HfZr2Se3Te3, Sb substituting for Te (site 3 of 3) in a sheet, 1 in 9 by DFT-PBEsol → substitution energy 1.4 eV
Y6PAs5 (space group C2/m), Zr substituting for Y (site 1 of 2), 1 in 18 by DFT-PBEsol → substitution energy 0.7 eV